Y2Sc2CSb2 in I4/mmm, (100) surface, 4.4 Å film by PBEsol => average DOS within approximately ±0.2 eV of the Fermi level 1.235 states/eV per atom
tetragonal GaPd2BaSb in P4/nmm, tetragonal by r2SCAN => average DOS within approximately ±0.2 eV of the Fermi level 0.613 states/eV per atom
LuCrO4 in I41/amd, (110) surface, 7.4 Å film by HSE06 (remark: doubtful: the run may have ended in a false, metastable or unconverged electronic or spin state) => average DOS within approximately ±0.2 eV of the Fermi level 0.273 states/eV per atom
trigonal Ta2CN in P3m1, trigonal, (11-20) slab, 9.7 Å slab by PBEsol => average DOS within approximately ±0.2 eV of the Fermi level 0.478 states/eV per atom
rhombohedral BiSn2Au in R3m, rhombohedral, (11-20) slab, 6.4 Å slab by PBEsol (remark: doubtful) => average DOS within approximately ±0.2 eV of the Fermi level 0.447 states/eV per atom
CaMgIn in P-62m, (10-10) surface, 20.7 Å film by SG4 (remark: doubtful) => average DOS within approximately ±0.2 eV of the Fermi level 0.605 states/eV per atom
Sn4Au3, (100)-oriented film, thickness ≈ 8 Å, indices referred to the ordered cell, Ge substituted for the outermost Sn by PBEsol (remark: doubtful) => average DOS within approximately ±0.2 eV of the Fermi level 0.341 states/eV per atom
hexagonal Al3CuAu2Hf3 in P-62m, hexagonal by PBEsol => average DOS within approximately ±0.2 eV of the Fermi level 0.393 states/eV per atom, arithmetic mean of the Voigt and Reuss shear moduli 70.29 GPa, Young's modulus (Voigt–Reuss–Hill average) 182.1 GPa, C11 230.1 GPa, C12 94.21 GPa, C13 123.6 GPa
Al2Ir2La, (100)-oriented film, thickness ≈ 8 Å, indices referred to the ordered cell, In substituted for the outermost Al by r2SCAN => average DOS within approximately ±0.2 eV of the Fermi level 0.434 states/eV per atom
BaHfAu2Ga2 in P-6m2 by HSE06 => average DOS within approximately ±0.2 eV of the Fermi level 0.388 states/eV per atom
NiRu3Y4, (100)-oriented film, slab thickness ca. 7 Å, Miller indices {110} in the underlying cubic lattice, Co substitution at the outermost Ni positions by r2SCAN (remark: doubtful) => average DOS within approximately ±0.2 eV of the Fermi level 0.669 states/eV per atom
Ag2CaSr, (110)-oriented film, thickness ~11 Å, Ba replacing the outermost Ca atoms by PBEsol => average DOS within approximately ±0.2 eV of the Fermi level 0.830 states/eV per atom
tetragonal PtCo4 in I4/m, tetragonal by HSE06 => average DOS within approximately ±0.2 eV of the Fermi level 0.235 states/eV per atom, DOS spin polarization near E_F -15.96 %, maximum local spin moment 2.132 Bohr magnetons
orthorhombic dimolybdenum carbide (Mo2C) in Pnnm, orthorhombic, (010) slab, 10.4 Å slab by r²SCAN+SOC => average DOS within approximately ±0.2 eV of the Fermi level 0.612 states/eV per atom
orthorhombic TiZrAs2Te2 in Imm2, orthorhombic by r2SCAN => average DOS within approximately ±0.2 eV of the Fermi level 0.107 states/eV per atom
tetragonal W4VSi3 in I4/mcm, tetragonal, (101) slab, 10.7 Å slab by rev-vdW-DF2 => average DOS within approximately ±0.2 eV of the Fermi level 0.736 states/eV per atom
Mg4Au3In in R-3m by r2SCAN => average DOS within approximately ±0.2 eV of the Fermi level 0.261 states/eV per atom
hexagonal Hf2CSe in P63/mmc, hexagonal, (11-20) slab, 6.8 Å slab by HSEsol => average DOS within approximately ±0.2 eV of the Fermi level 0.441 states/eV per atom
monoclinic Sn2In3Ag2 in C2/m, monoclinic by HSE06 (remark: doubtful) => average DOS within approximately ±0.2 eV of the Fermi level 0.409 states/eV per atom
rhombohedral Cu2NiRu in R3m, rhombohedral by PBEsol => average DOS within approximately ±0.2 eV of the Fermi level 0.942 states/eV per atom, average v_F 3.371 10⁵ m/s, arithmetic mean of the Voigt and Reuss shear moduli 88.77 GPa, Young's modulus (Voigt–Reuss–Hill average) 234.2 GPa, C11 372.8 GPa, C12 166.0 GPa
tetragonal Au2PrSi2 in I4/mmm, tetragonal by r2SCAN => average DOS within approximately ±0.2 eV of the Fermi level 0.503 states/eV per atom, DOS spin polarization near E_F 46.87 %, maximum local spin moment 1.998 Bohr magnetons
Sc4Rh2NiGa in R-3m by PBEsol => average DOS within approximately ±0.2 eV of the Fermi level 0.595 states/eV per atom, arithmetic mean of the Voigt and Reuss shear moduli 44.88 GPa, Young's modulus (Voigt–Reuss–Hill average) 120.3 GPa, C11 188.2 GPa, C12 99.98 GPa, C13 89.71 GPa
YIr4Ga6, (001) film, about 9 Å thick (on the ordered crystal's own axes) by PBEsol => average DOS within approximately ±0.2 eV of the Fermi level 0.524 states/eV per atom
double perovskite strontium copper tungstate, (100) slab, 10.7 Å slab by PBEsol => average DOS within approximately ±0.2 eV of the Fermi level 0.270 states/eV per atom, DOS spin polarization near E_F -61.13 %, maximum local spin moment 0.541 Bohr magnetons
tetragonal SnIn2Ti5 in I4/mmm, tetragonal by r2SCAN => average DOS within approximately ±0.2 eV of the Fermi level 0.941 states/eV per atom
trigonal Ti2NbC3 in P-3m1, trigonal, (10-10) slab, 10.7 Å slab by r2SCAN => average DOS within approximately ±0.2 eV of the Fermi level 0.255 states/eV per atom
tetragonal Cu4Pd5 in I4/mmm, tetragonal, (110) slab, 17.0 Å slab by r2SCAN (remark: doubtful) => average DOS within approximately ±0.2 eV of the Fermi level 0.742 states/eV per atom
monoclinic RhMg2Ca8 in C2/m, monoclinic, (001) slab, 13.4 Å slab by r2SCAN => average DOS within approximately ±0.2 eV of the Fermi level 0.898 states/eV per atom
tetragonal NiSr2O3Cl in P4/nmm, tetragonal, (100) slab, 3.8 Å slab by r2SCAN => average DOS within approximately ±0.2 eV of the Fermi level 0.359 states/eV per atom, DOS spin polarization near E_F 25.13 %, maximum local spin moment 0.899 Bohr magnetons
PdNiSb in F-43m, (110) surface, 4.1 Å film by TM => average DOS within approximately ±0.2 eV of the Fermi level 0.741 states/eV per atom
La2Ir2Ni in Immm by LDA => average DOS within approximately ±0.2 eV of the Fermi level 0.511 states/eV per atom
trigonal MoCrCN in P3m1, trigonal, (11-20) slab, 5.6 Å slab by PBEsol => average DOS within approximately ±0.2 eV of the Fermi level 0.653 states/eV per atom